Crystal	Symmetry	Theory	Result
tetragonal La₅AgAl₄	P4/mmm	r²SCAN	La 5d contribution to N(EF) in states per eV per La atom 0.57; La 4f contribution to N(EF) in states per eV per La atom 0.079; Ag 4d contribution to N(EF) in states per eV per Ag atom 0.060; Al 3p contribution to N(EF) in states per eV per Al atom 0.29
tetragonal Ta₂Fe₅GaB₂	P4/mbm	r²SCAN	worst-axis resistivity scaling figure of merit ρ0 × λ 44.2 ×10⁻¹⁶ Ω m²; spin polarization of the current 24 %
tetragonal La₂MnNi₉	P4/mmm	r²SCAN	DOS(EF) 0.62 per eV per atom
triclinic Sr₃LaFe₂Ta₂O₁₂	P1	r2SCAN+U	average volume of strontium atoms by Bader partitioning 15.8 Å^3; average volume of lanthanum atoms by Bader partitioning 17.8 Å^3; average volume of iron atoms by Bader partitioning 8.2 Å^3; average volume of tantalum atoms by Bader partitioning 8.8 Å^3; average volume of oxygen atoms by Bader partitioning 13.0 Å^3